First-principles data

Compound  Symmetry  System  Functional  Remark  Result
LaTeO4F  C2/m  neutral O vacancy (site 3 of 3), 28-atom cell, from the pure elements  r2SCAN+D4  doubtful: it includes the strain energy of another functional's geometry  formation energy 1.30 eV
K3 O9 Pb1 Ta2  No. 164  Ba-for-K substitution (BaK) (site 1 of 2), 1 in every 6 substituted  HSE12  -  DOS within ~0.4 eV of EF 0.303 states/eV per atom
Be1 Se4 Zn3(112̄0) surface  No. 160  3.9 Å thick film  hybrid DFT (HSE06)  -  ionisation energy 6.60 eV
Al1 As3 Ga3 P1  No. 25  neutral Ga-on-P antisite (GaP), relative to the pure elements, supercell of 32 atoms  DFT (r2SCAN)  -  formation energy 3.10 eV